DFT results

Within r2SCAN meta-GGA, largely disordered Ag3Tl on amorphous HfO2 (remark: a learned potential made the glass) is found to have a work function of the parted electrode of 3.993 eV and a unrelaxed work of separation of 0.495 J/m². Within r²SCAN+rVV10, the Ir (100)/SnO (001) interface (remark: this method failed a lab check: work of separation) is found to have a work of separation of 2.87 J/m². the AlP (110)/ZnSnO$_{3}$ (11-20) heterojunction was studied in r²SCAN+rVV10 with HSE06 band edges, where its valence offset (film less substrate) equals 1.64 eV and its conduction offset (film less substrate) equals 0.76 eV. Within r²SCAN+rVV10 with HSE06 band edges, Pmn21 WTe2(001) on Pnma Sr2Sn(101) (remark: this method failed a lab check: a barrier's change between two metals on one substrate) is found to have an electron barrier of 0.31 eV and a hole barrier of 0.22 eV. Within r²SCAN+rVV10, the Ag$_{3}$PS$_{4}$ (010)/CaWO$_{4}$ (112) interface is found to have a work of separation of 0.51 J/m², a shortest distance across of 2.57 Å and an interface dipole of 0.20 eV. Fd-3m YNi2(110) on F-43m ZnSe(110) was studied in r²SCAN+rVV10, where its shortest distance across equals 2.33 Å and its interface dipole equals -0.85 eV. Within r²SCAN+rVV10, the BaF$_{2}$ (111)/SrMg$_{2}$As$_{2}$ (0001) interface is found to have a work of separation of 1.23 J/m², a shortest distance across of 1.98 Å and an interface dipole of -1.49 eV. F-43m AlSb(110) on I-42d AgInSe2(110), fit 4 was studied in r²SCAN+rVV10 with dielectric-dependent hybrid r²SCAN band edges (remark: this method missed its lab check), where its valence offset (film less substrate) equals 0.87 eV and its conduction offset (film less substrate) equals 1.50 eV.